Simulation summary

When orthorhombic MoTiTe4 (Pmn2_1) is calculated with rev-vdW-DF2, the calculated VBM–CBM gap is 0.00 eV.